First-principles data

| Crystal | Space group | System | Functional | Remark | Result |
|---|---|---|---|---|---|
| L21 GaCo₂Ta (110) surface | - | 6.2 Å thick | r2SCAN | - | DOS within ~0.2 eV of EF 0.553 states/eV per atom; near-EF spin polarization -10.11 % |
| YRh4Ga6 | P-6m2 | Au substituting for Rh (10-fold site), 1 in 12 | r2SCAN | - | energy of substitution 0.64 eV |
| Ti2AgAl3 | Cmmm | (010) surface, 18.6 Å film | PET-OMat-S (machine-learned potential) | - | surface formation energy 1.73 J/m2 |
| Ti₄GeSi | P4/mcc | neutral Ge vacancy (V_{Ge}), supercell of 24 atoms | r2SCAN | - | avg. 1NN radial relaxation around the defect (+ outward, − inward) -0.024 Å; greatest distance moved by any host atom 0.117 Å |
| TiMnPtAl | F-43m | Sc substituting for Ti, 1 in 8 | PBEsol+DMFT | - | largest persistent d-electron local moment in the paramagnet 0.476 μ_B; largest equal-time local magnetic moment of any d shell 1.811 μ_B |
| CrRbSe₂ | R-3m | neutral Li interstitial (Liᵢ), supercell of 28 atoms | DD-PBE0 | - | computed widest band gap in the vicinity of the Fermi level 1.106 eV; total magnetization of the cell 22 μ_B; maximum site-projected spin moment 3.311 μ_B |
| Sr2IrPtGa4 | Pm | - | PBEsol | - | DOS within ~0.4 eV of EF 0.466 states/eV per atom |
| CrTaB₄ | P6/mmm | - | r2SCAN | - | DOS within ~0.4 eV of EF 0.237 states/eV per atom; near-EF spin polarization 30.35 %; maximum site-projected spin moment 2.530 μ_B |
| Ga₄Pd₄Y₃ | C2/m | - | r2SCAN | - | lattice parameter along the a axis 8.184 Å; lattice parameter b 14.20 Å; unit-cell parameter c 4.158 Å |
| AlTa₄Ge | I422 | neutral Ta vacancy (V_{Ta}), 24-atom supercell, referenced to the pure elements | PET-MAD-S 1.6 (machine-learned potential) | - | defect formation enthalpy ΔHf 2.86 eV |
| Rh₂SrAs₂ | P2₁/c | - | rev-vdW-DF2 | doubtful: it includes the strain energy of another functional's geometry | enthalpy of formation -0.65 eV/atom |
| Y3Au5 | P-62m | - | PET-OMat-S (machine-learned potential) | - | enthalpy of formation -0.85 eV/atom |
| Zn₄Ag (001) surface | Immm | 6.8 Å thick | OFR2 | - | work function Φ 4.23 eV |
| ScAsS3 | Pnma | Sn substituting for As, 1 in 8 | mBEEF | - | computed widest band gap in the vicinity of the Fermi level 0.431 eV; computed energy gap between occupied and unoccupied states 0.200 eV |
| Mo₂STe₃ | - | Se replacing Te (Se_{Te}) (site 2 of 3) in a sheet, sublattice concentration 1/18 | PBEsol | doubtful | ionization energy 5.23 eV |
| permingeatite (Cu₃SbSe₄) | - | vanadium replacing Sb, sublattice concentration 1/4 | HSE06 | - | DOS within ~0.4 eV of EF 0.061 states/eV per atom |
| CuZrLa (100) surface | Cmcm | 10.1 Å thick | HSE06 | - | DOS within ~0.2 eV of EF 0.844 states/eV per atom |
| Ti₅GeSi₂ | Fmmm | neutral N interstitial (Nᵢ), 32-atom supercell, referenced to the pure elements | HSE06 | doubtful: it includes the strain energy of another functional's geometry | defect formation enthalpy ΔHf -1.23 eV |
| ZrVSe4 | P21 | neutral Zr interstitial, 24-atom cell | PBEsol | - | greatest distance moved by any host atom 0.517 Å |
| Hf3Pd2NiGaAl2 | - | (010) film, about 12 Å thick ({10-10} on the underlying hexagonal axes), with Pt for the outermost Pd | HSE12 | - | work function Φ 4.28 eV |
| PbZrO₃ (lead zirconate) | P2₁/c | (110) facet, 8.7 Å thick | HSE06 | - | computed electronic band gap 3.10 eV |
| Ni6InSb | P-6m2 | - | r2SCAN+rVV10 | - | DOS within ~0.4 eV of EF 0.857 states/eV per atom |
| TiPdIn | P-62m | - | PBEsol | - | enthalpy of formation -0.48 eV/atom |
| La8Ru3Pt2 | P-1 | neutral Pt-on-La antisite (site 2 of 4), 26-atom cell, from the pure elements | r2SCAN | - | defect formation enthalpy ΔHf 0.48 eV |
| Fe₂Mn (001) surface | Fmmm | 6.0 Å thick | LDA | - | net magnetization 1.65 μB/atom |
| Ti₂Se (100) surface | C2/m | 13.7 Å thick | r2SCAN+SOC | - | DOS within ~0.2 eV of EF 0.924 states/eV per atom |
| Cr₅Ge₃C | P6₃/mcm | Mn replacing Cr (Mn_{Cr}) (8-fold site), sublattice concentration 1/20 | PBEsol+DMFT | - | largest persistent d-electron local moment in the paramagnet 1.400 μ_B; largest equal-time local magnetic moment of any d shell 2.331 μ_B |
| Ba₂V₂O₇ (barium pyrovanadate) | C2/m | Y replacing Ba (Y_{Ba}), doped with 16.7% yttrium | r2SCAN | - | lattice parameter along the a axis 7.868 Å; lattice parameter b 9.840 Å; unit-cell parameter c 4.997 Å; ⟨dNN⟩ (dopant site, 6-fold coordination) 2.269 Å; change in average atomic volume -5.554 % |
| Al₄Ta₂Sc | I4/mmm | Hf replacing Ta (Hf_{Ta}), sublattice concentration 1/8 | r2SCAN-L | - | DOS within ~0.4 eV of EF 0.499 states/eV per atom |
| AlPt₂Mg (100) surface | I4/mmm | 10.2 Å thick | r2SCAN | - | DOS within ~0.2 eV of EF 0.398 states/eV per atom |
| Li3OsO4 | C2/m | (010) surface, 7.2 Å film | N12 | not the ground state | work function Φ 4.61 eV |
| In2GaP2As | I-4m2 | Sn substituting for Ga, 1 in 5 | r2SCAN | - | energy of substitution 1.47 eV |